DFT results

Nb3Si2 (P4/mbm), germanium at the silicon position (Ge_Si), 1 out of 12
functional: DFT (LDA)
density of states N(E) averaged over approximately EF ± 0.4 eV: 0.603 states/eV per atom